Simulation summary

At the r2SCAN, from the Fermi surface level, RuSiZr in P-62m shows a direction-averaged plasma frequency of 4.06 eV.

According to r2SCAN+rVV10, Cl3NbTe in C2 has a magnetic moment of 0.00 μB/atom.